DFT results

When WO3 (tungsten oxide) (space group P-421m) (ε_biax = -0.75% in the (100) plane) is calculated with PBEsol, the lowest optical phonon at the zone centre (negative if imaginary) is 57.60 cm⁻¹.
When ordered Rb0.5Li0.5Br (space group Immm) is calculated with PBEsol (remark: without LO-TO splitting), the highest zone-center phonon frequency is 371 cm⁻¹.
When the Mn-Pd compound MnPd5 (space group P4/mmm) is calculated with MACE-MPA-0 (machine-learned potential) (remark: not the ground state), the volume is 15.4 Å³ per atom.
When Rb3Cr3TeS5 (space group Cm) is calculated with PBEsol, the shear modulus (Hill average) is 29.77 GPa, the Young's modulus (Hill average) is 75.20 GPa, the highest zone-centre vibration of the computed cell is 311.0 cm⁻¹, the largest spin moment on one atom is 2.866 μB, the energy of mixing from RbCrS2 and RbCrTe2 in the R3m structure is 36.42 meV/atom and the Poisson's ratio (Hill average) is 0.263.
We ran HSE06 on LaAuAsH (space group P3m1) and found that its lattice constant a is 4.358 Å, its lattice constant c is 4.549 Å, its density is 9.140 g/cm³, its mean distance to the nearest neighbour is 2.172 Å and its mean distance from As to its 3 nearest neighbours is 2.606 Å.
We ran r2SCAN on HfZrAu4Cu2Zn4 (space group C2/m) and found that its density of states within about 0.4 eV of the Fermi level is 0.465 states/eV per atom and its highest zone-centre vibration of the computed cell is 203.2 cm⁻¹.
When the Ti-Ir-Pt-Ni compound TiIrPtNi (space group Pmmm) is calculated with r2SCAN (remark: without LO-TO splitting), the highest zone-center phonon frequency is 230 cm⁻¹.
When Ba2CaSnSe4 (barium calcium tin selenide) (space group P2/m) is calculated with DD-r2SCANH, the computed band gap is 2.58 eV.